Calculations on substitutional Sb on the Mo site at the 1/2⟨111⟩ screw dislocation in molybdenum (Mo) (space group Im-3m) (Burgers vector 1/2⟨111⟩, line along ⟨111⟩, one defect per 8.1 Å of line) with PBEsol yield a distance from Sb to its nearest atom (at the core) of 2.7 Å, a Löwdin charge of Sb (at the core) of 0.01 e, a distance of its best site from the core's centre of 1.6 Å and an excess Voronoi volume of its best site in the clean core of 3.3 %.
Calculations on Sb dissolved interstitially in amorphous silicon nitride SiN:H with 20% H (charge +1, mean over cells' lowest sites) with r2SCAN (remark: this method missed its lab check; the glass is a bond-switching model; the guest binds to a flaw of the glass in some cells) yield a distance from Sb to its nearest atom of 1.71 Å.
With r2SCAN, we obtain for interstitial Sb in a-SiCN:H with 39 at.% H (charge -1, mean over cells' lowest sites) (remark: this method missed its lab check; the glass is a bond-switching model) a distance from Sb to its nearest atom of 2.08 Å.
Calculations on an extra Sb atom in organosilicate glass (SiCOH) with CH2 as a quarter of its bridges (charge +1, mean over cells' lowest sites) with r2SCAN (remark: this method missed its lab check; the glass is a bond-switching model) yield a distance from Sb to its nearest atom of 1.71 Å.
With r2SCAN, we obtain for an extra Sb atom in amorphous fluorosilicate glass (SiOF) with 7% F (charge 0, mean over cells' lowest sites) (remark: this method missed its lab check; the glass is a bond-switching model) a distance from Sb to its nearest atom of 3.21 Å.
Calculations on Sb on Ge's site at the perfect screw dislocation in Ge (space group Fd-3m) (Burgers vector 1/2⟨110⟩, line along ⟨110⟩, core structure: glide set, reconstructed with a double period, one defect per 16.1 Å of line) with r2SCAN yield a distance from Sb to its nearest atom (at the core, charge +1) of 2.61 Å, a Löwdin charge of Sb (at the core, charge +1) of 0.32 e, a distance of its best site from the core's centre (charge +1) of 1.0 Å and an excess Voronoi volume of its best site in the clean core (charge +1) of 5.5 %.